Simulation summary

PBEsol at r2SCAN's lattice run on wurtzite AlN, Sc(Al)–Hᵢ pair, q = -1, point group Cs finished: ⟨d(H–Al)⟩ over 2 Al neighbors of the defect H = 1.793 angstrom